At the r2SCAN+rVV10 level, the (100) face of C₁₄H₁₆CdN₂O₆S (C2/c) (2 H termination above C₂H, H and H) shows an offset of the empty surface band minimum below the bulk CBM of 0.13 eV and a mean of the two principal surface stresses (tension positive) of 0.2 N/m.
According to r2SCAN+U, the (100) face of SnVO₄ (tin vanadium oxide) (Cmmm) (O termination above SnVO₂) has an offset of the empty surface band minimum below the bulk CBM of 0.14 eV and a mean of the two principal surface stresses (tension positive) of 1.5 N/m.
At the r²SCAN level, the (100) face of Ca₃AsN (Pnma) (Ca termination above CaAsN) shows an offset of the empty surface band minimum below the bulk CBM of 0.60 eV and a mean of the two principal surface stresses (tension positive) of 0.7 N/m.
At the r²SCAN level, the (31-1) face of Ba₂Hf₃O₈ (barium hafnium oxide) (C2/m) (O termination above O and Hf) shows an offset of the empty surface band minimum below the bulk CBM of 0.11 eV and a mean of the two principal surface stresses (tension positive) of 0.3 N/m.
At the r²SCAN level, the (11-1) face of Sr₅Si₂N₆ (C2/c) (Sr termination above N) shows an offset of the empty surface band minimum below the bulk CBM of 0.93 eV and a mean of the two principal surface stresses (tension positive) of 0.9 N/m.
According to r²SCAN, the (10-11) face of KLaFeC₆N₆ (P-31c) (a half-occupied layer of FeN₂ termination above K) has an offset of the empty surface band minimum below the bulk CBM of 2.71 eV and a mean of the two principal surface stresses (tension positive) of 0.2 N/m.
At the r2SCAN+U level, the (100) face of NiCaP₂O₇ (P-1) (O termination above O and O) shows an offset of the empty surface band minimum below the bulk CBM of 0.35 eV and a mean of the two principal surface stresses (tension positive) of 1.4 N/m.
According to r2SCAN+rVV10, the (101) surface of GaAlSb2 (I-42d) (ending in half a plane of Sb over Ga, Sb and Al) has an offset of the empty surface band minimum below the bulk CBM of 0.48 eV and a mean of the two principal surface stresses (tension positive) of 1.6 N/m.
According to r2SCAN+rVV10, the (100) face of Bi₃ScSe₆ (bismuth scandium selenide) (P2₁/m) (BiSe termination above Se) has an offset of the empty surface band minimum below the bulk CBM of 0.16 eV and a mean of the two principal surface stresses (tension positive) of 0.7 N/m.
At the r²SCAN level, the (0001) face of Ta₂Li₁₆ON₈ (R-3) (3 Li termination above 3 N) shows an offset of the empty surface band minimum below the bulk CBM of 1.28 eV and a mean of the two principal surface stresses (tension positive) of 1.3 N/m.
At the r²SCAN level, the (11-20) face of CdCN₂ (R-3m) (CdCN₂ termination above CdCN₂) shows an offset of the empty surface band minimum below the bulk CBM of 0.22 eV and a mean of the two principal surface stresses (tension positive) of 0.6 N/m.
At the r²SCAN level, the (210) face of Sr₂ZrSnO₆ (strontium zirconium tin oxide) (Fm-3m) (a half-occupied layer of Sr₂O₂ termination above ZrSnO₄) shows an offset of the empty surface band minimum below the bulk CBM of 1.65 eV and a mean of the two principal surface stresses (tension positive) of 1.8 N/m.
According to r2SCAN+U+rVV10, the (001) face of K₂CoCl₄ (potassium cobalt chloride) (P2₁/c) (K termination above Cl) has an offset of the empty surface band minimum below the bulk CBM of 0.15 eV and a mean of the two principal surface stresses (tension positive) of 0.0 N/m.
According to r²SCAN, the (001) face of Ba₄ZrN₄ (barium zirconium nitride) (P-1) (Ba termination above BaN₂) (remark: The ionisation energy lies outside the usual range, so it may be wrong) has an offset of the empty surface band minimum below the bulk CBM of 1.18 eV and a mean of the two principal surface stresses (tension positive) of 0.7 N/m.
At the r2SCAN+U level, the (010) face of MnSiO₃ (C2/c) (MnO₂ termination above Mn) shows an offset of the empty surface band minimum below the bulk CBM of 0.10 eV and a mean of the two principal surface stresses (tension positive) of 1.7 N/m.
At the r²SCAN level, the (101) face of TlTaS₃ (thallium tantalum sulfide) (Pnma) (Tl (out of TlS₂) termination above S, Tl, 2 S (out of TlS₂) and Ta) shows an offset of the empty surface band minimum below the bulk CBM of 0.35 eV and a mean of the two principal surface stresses (tension positive) of 0.0 N/m.
At the r²SCAN level, the (0001) face of β-Si₃N₄ (Si₃N₄ termination above Si₃N₄) shows an offset of the empty surface band minimum below the bulk CBM of 2.19 eV and a mean of the two principal surface stresses (tension positive) of 0.2 N/m.
At the r²SCAN level, the (101) face of YBa₄SbO₈ (Cmmm) (O termination above Ba₄YSbO₆) shows an offset of the empty surface band minimum below the bulk CBM of 1.05 eV and a mean of the two principal surface stresses (tension positive) of 1.3 N/m.
According to r²SCAN, the (001) surface of GdLuO3 (Pnma) (ending in 2 O over O) has an offset of the empty surface band minimum below the bulk CBM of 0.68 eV and a mean of the two principal surface stresses (tension positive) of 2.7 N/m.
According to r²SCAN, the (0001) face of SrHf₄As₆O₂₄ (R-3) (Hf termination above 3 O) has an offset of the empty surface band minimum below the bulk CBM of 0.40 eV and a mean of the two principal surface stresses (tension positive) of 1.5 N/m.
At the r²SCAN level, the (0001) face of Ba₃Ho₄O₉ (barium holmium oxide) (R32) (Ho termination above 3 O) (remark: 4f levels left out) shows an offset of the empty surface band minimum below the bulk CBM of 2.43 eV and a mean of the two principal surface stresses (tension positive) of -2.1 N/m.
According to r²SCAN, the (102) face of chalcopyrite GaAs₀.₅P₀.₅ (Ga₂AsP termination above Ga₂AsP) has an offset of the empty surface band minimum below the bulk CBM of 0.43 eV and a mean of the two principal surface stresses (tension positive) of 0.6 N/m.
At the r2SCAN+U level, the (20-1) face of FeCaO₂Cl (C2/m) (OCl termination above Fe) shows an offset of the empty surface band minimum below the bulk CBM of 0.16 eV and a mean of the two principal surface stresses (tension positive) of 2.0 N/m.
According to r2SCAN+U, the (001) face of trirutile Ta₂CoO₆ (a half-occupied layer of CoO₂ termination above TaO₂) has an offset of the empty surface band minimum below the bulk CBM of 0.16 eV and a mean of the two principal surface stresses (tension positive) of -2.1 N/m.